Calculated properties

MgCl2/WTe2 vdW heterojunction; r2SCAN+rVV10 with HSE06 band edges; conduction band offset ΔEc (positive if lower in WTe2): 1.77 eV